DFT results

Crystal, Space group, System, Functional, Remark, Result
W3ReSe8, Imm2, "S_{Se} (site 4 of 4), 1 in 16", DFT-HSE06, doubtful: it includes the strain energy of another functional's geometry, energy of substitution -0.52 eV
Ta2NbWCo8, P3m1, "neutral C interstitial, 36-atom cell, from the pure elements", DFT-HSE06, doubtful: it includes the strain energy of another functional's geometry, formation energy 0.47 eV
Ti2Mn2IrCoGe2, P-4m2, "Au substituting for Co, 1 in 4", BEEF-vdW, -, DOS near EF (about ±0.4 eV) 0.399 states/eV per atom; spin polarization near the Fermi level 25.49 %; net spin magnetisation per cell 2.007 μB; maximum site-projected spin moment 0.568 μB
V2Ir3Zn, P4/mmm, "(101) surface, 10.7 Å film", r2SCAN+SOC, -, surface formation energy 2.62 J m⁻²
MgSc3N, P1, "Vac_{Sc}^{0} (site 1 of 6), 30-atom cell", v2-sregTM, -, DOS near EF (about ±0.4 eV) 0.957 states/eV per atom
(11-20) KTiS2 surface, R3m, 5.3 Å film, DFT-r2SCAN, -, surface formation energy 0.37 J m⁻²
PtPS, P213, "Br_{S}, 1 in 16", DFT-PBEsol, -, energy of substitution 1.53 eV
(100) LaAgOSe surface, P4/nmm, 10.2 Å film, DFT-HSE06, -, E_vac − E_VBM 4.09 eV
Y2Se3, C2/c, -, SevenNet-0+D3(BJ) (machine-learned potential), -, lowest ω_opt(Γ) (< 0 if imaginary) 39.29 cm^-1
YIn3N4, Pm-3m, "C substituting for N (next to 6 In), 25% C", DFT-r2SCAN, -, DOS near EF (about ±0.4 eV) 0.362 states/eV per atom
(001) pyrite-type SiN2 surface, -, 8.9 Å film, DFT-HSE06, -, surface formation energy 2.48 J m⁻²
ordered Zr0.5Ti0.5Se2, P2/m, "Rh_{Ti}, 25% Rh", r2SCAN-L, -, DOS near EF (about ±0.4 eV) 0.275 states/eV per atom
In2GeSTe2, P3m1, "Vac_{In}^{0} (next to 3 S and 3 Te), 24-atom cell", DFT-r2SCAN, -, DOS near EF (about ±0.4 eV) 0.241 states/eV per atom
(100) perovskite CaSnO3 surface, -, 11.4 Å film, DFT (LDA), doubtful: it includes the strain energy of another functional's geometry, surface formation energy 1.56 J m⁻²
GeSi4C4Sn, I-4, -, DFT-HSE06, -, length of lattice vector a 7.411 angstrom; lattice parameter c 4.748 angstrom
Ni8Pd2Al5Ga, I4/mmm, -, PET-OMat-S (machine-learned potential), -, Hill shear modulus 70.07 GPa; modulus of elasticity (Hill average) 184.3 GPa; maximum zone-centre vibrational frequency of the computational cell 419.7 cm^-1; mixing enthalpy with respect to P4/mmm Ni4PdAl3 and P4/mmm Ni4PdGa3 -5.226 meV atom⁻¹; νH 0.315; isotropic aggregate VP 5.886 km/s
(100) Hf5CN4 surface, C2/m, 18.5 Å film, HSEsol, -, calculated electronic band gap 0.00 eV
SrPd2GaSi, P4/nmm, "Sb_{Si}, 1 in 8", DFT-r2SCAN, -, energy of substitution -0.21 eV
BeZn2Te3, P3m1, -, DFT-r2SCAN, -, V/N 26.6 Å³ per atom
LaYRuPd, F-43m, -, DFT-HSE06, -, calculated electronic band gap 0.00 eV
(010) Ru3Pt2Ag surface, Cm, 6.8 Å film, mBEEF, -, DOS near EF (about ±0.2 eV) 1.307 states/eV per atom
(010) Ti2IrSi2 surface, C2/m, 7.7 Å film, MGGAC, -, DOS near EF (about ±0.2 eV) 0.733 states/eV per atom
(100) PuAl4 surface, Imma, 4.4 Å film, DFT-PBEsol, not the ground state, surface formation energy 1.38 J m⁻²
NbPd2, -, "film with its surfaces parallel to the (010) planes, about 10 Å thick, with Pt for the outermost Pd", DFT-PBEsol, -, E_vac − EF 4.75 eV
Cd3SeTe2, Cc, "(010) surface, 6.7 Å film", DFT-HSE06, -, CBM depth below vacuum 3.61 eV
InGaAl4As6, Pm, "neutral Ga-on-Al antisite (site 2 of 4), 24-atom cell", DD-PBE0, -, calculated width of the largest electronic gap close to EF 1.535 eV; calculated energy of the lowest unoccupied state relative to the highest occupied state 1.535 eV
MgAu3Cu, C2/c, "neutral Cu-on-Mg antisite, 30-atom cell", DFT-PBEsol, -, DOS near EF (about ±0.4 eV) 0.297 states/eV per atom
(110) Co2AlSi surface, P4/mmm, 3.8 Å film, DFT-PBEsol, -, mean NN distance 2.374 angstrom; film thickness measured between the outermost atomic centers 1.996 angstrom; closest atom–atom distance 2.323 angstrom
orthorhombic Cd2SnO4, -, "Al_{Sn}, 1 in 4", DFT-PBEsol, -, energy of substitution -1.09 eV
ZrIr2Cu, P4/mmm, "neutral C interstitial, 32-atom cell, from the pure elements", DFT-PBEsol, doubtful, formation energy 0.06 eV
Rh3ReAs4, Pm, -, PBEsol+DMFT, -, largest long-lived d-shell local moment in the paramagnetic state 0.069 μB; max. instantaneous d moment 1.191 μB; quasiparticle mass renormalization 1.054
beta-V2O5, P21/m, "Se_{V} (4-fold site), 1 in 8", r2SCAN+D3(BJ), -, net spin magnetisation per cell 1 μB; maximum site-projected spin moment 0.122 μB